Calculated properties

At the rev-vdW-DF2 level, Sn3As2P [#12] (remark: doubtful: it includes the strain energy of another functional's geometry) shows an energy of mixing from SnP and SnAs in the C2/m structure of 3.41 meV/atom.